HSE06 hybrid DFT run on β-Si3N4 in P63/m, P on Si's site next to P on Si's site, net spin 1 μB at charge +1 and 0 μB at charge 0, in a metastable form at charge 0 (remark: one charge is never the lowest (negative U)) finished: mass-weighted displacement ΔQ between the charge states (+1/0) = 2.65 amu^½ Å, largest displacement of an atom between the charge states (+1/0) = 0.54 Å
DFT (PBEsol) run on diffusion of the interstitial B along the coincidence interface of tetragonal MoSi2(110) with Ti-terminated TiN(111), coincidence-site match of 4:9 surface cells, θ = 0.1°, TiN strain 0.9%, 0.6% (remark: the same calculation in r2SCAN missed its lab check; an idealized interface) finished: segregation energy from the same defect in bulk MoSi2 (negative if bound) = -1.48 eV
PBEsol on HSE06 geometries run on diamond-cubic Ge in Fd-3m, B on Ge's site next to S on Ge's site, at the measured lattice, charge 0, spin 1/2, about Cs symmetry, nucleus: Ge with 4 Ge at 2.42 to 2.44 Å, 2.42 Å from the atom with the most spin (remark: rough, as it's sensitive to the k-mesh; the isotropic part lacks core polarization) finished: isotropic ⁷³Ge hyperfine coupling a = 1.03 MHz, axial ⁷³Ge hyperfine coupling b (A∥ = a + 2b) = -1.25 MHz
LDA on r2SCAN+rVV10 geometries run on a shorted capacitor of wurtzite Al0.67Sc0.33N (0001) between Mo(110) electrodes, 8 cation planes thick, ordered alloy with zigzag chains of the rarer cation, bcc Mo strained to fit the film, abrupt single-domain model, with 1/3 N removed and 1/3 O added for each outermost cation at its top interface, polarized away from the top interface (remark: the same calculation in HSE06 missed its lab check) finished: electron barrier (interface that the polarization points away from) = 0.79 eV, electron barrier (interface that the polarization points toward) = 1.12 eV, hole barrier (interface that the polarization points away from) = 2.04 eV, hole barrier (interface that the polarization points toward) = 1.71 eV
DFT-LDA run on wurtzite-type Al₀.₆₇Sc₀.₃₃N with zinc substituted on 4.17% and hafnium on 4.17% of the cation sites, zero pressure, single Al₂₈Sc₁₆Hf₂Zn₂N₄₈ SQS realization, lowest switching path found with all atoms free to move independently, 48 f.u. (remark: not checked against measurements) finished: switching barrier = 15.2 meV per formula unit
r2SCAN + transition-state theory run on H_i in amorphous InGaZnO₄ with a low mass density of 4.75 g/cm³, sample #5, 168 atoms (remark: a learned potential made the glass; the activation energy is too high, to judge by measurements) finished: log10 of the defect's diffusivity in cm²/s (at 100 °C, Fermi level at the conduction band minimum, with trapping at charge -1) = -20.1, log10 of the defect's diffusivity in cm²/s (at 200 °C, Fermi level at the conduction band minimum, with trapping at charge -1) = -16.1, log10 of the defect's diffusivity in cm²/s (at 300 °C, Fermi level at the conduction band minimum, with trapping at charge -1) = -13.5, log10 of the defect's diffusivity in cm²/s (at 400 °C, Fermi level at the conduction band minimum, with trapping at charge -1) = -11.7
LAK with a full core hole on r2SCAN geometries run on non-crystalline Ga-Zn oxide of metal composition Ga:Zn = 1:5, O atom (neighbours Zn at 1.93 Å (which has 4 O), Zn at 1.95 Å (3 O), Ga at 1.96 Å (4 O), Zn at 1.97 Å (4 O); 2.86 Å from the defect) at an O vacancy (charge +2; the missing O was bonded to 4 Zn; nearest metals Zn at 2.4 Å, Zn at 2.5 Å, Zn at 2.5 Å, Zn at 2.7 Å and Zn at 3.6 Å), 1 eV broadening, energies calibrated against the measured ZnO peak (remark: such values missed their lab check; a learned potential made the glass) finished: peak energy of the O K-edge absorption (5th of 5 peaks) = 546.7 eV
ωB97X-D3(BJ) run on gaseous BMe2(tBu), name: (tert-butyl)dimethylborane finished: Hirshfeld charge on the B atom = 0.19 e, Hirshfeld charge on each methyl ligand = -0.07 e, Hirshfeld charge on the tert-butyl ligand = -0.06 e
rev-vdW-DF2 run on hydroxylated alpha-Al₂O₃ (0001) carrying 15.3 × 10¹⁴ bridging OH/cm², band of the bend of OH bonded to three Al (the higher in wavenumber of 2 such; one mode per cell) at the reacting site after the step O-SiMe3* + Al2Me6 → O-Al2Me5* + SiMe4 (earlier: SiMe3(NMe2) binds at O-H and loses NMe2 as HNMe2), cell area 1.4 nm² (remark: such values missed their lab check in r2SCAN+rVV10; the product may have lower forms) finished: harmonic wavenumber = 1254 cm-1
transition-state theory on RPBE with r2SCAN+rVV10's prefactor run on a single Au adatom on Ru(0001) under 3% of biaxial compression (remark: not checked against measurements) finished: rate per path of hopping in the easiest direction (25 °C) = 4.6e+10 s⁻¹
ωB97X-D3(BJ) run on the transition state of the gas-phase silylation VCl4 + SiH2Cl2 → V(SiHCl2)Cl3 + HCl, doublet path (remark: spin-contaminated) finished: V-Cl distance (breaking bond) = 2.43 Å, V-Cl Mayer bond order (breaking bond) = 0.61, H-Si distance (breaking bond) = 1.94 Å, H-Si Mayer bond order (breaking bond) = 0.19, V-Si distance (forming bond) = 2.79 Å, V-Si Mayer bond order (forming bond) = 0.42
optB88-vdW//rev-vdW-DF2 run on reaction Al(iPr-amd)* → Al* + iPr-amd* on Al/Cu-terminated η2-CuAl(001) (axes b < c < a), iPr-amd: N,N'-diisopropylacetamidinate (remark: this method puts whole depositions too far uphill) finished: reaction energy (each species adsorbed separately) = -0.51 eV